First-principles data

formula, symmetry, functional, volume [Å³ per atom]
ordered Cd0.5Hg0.5Te, "R3m, no. 160", LDA, 33.5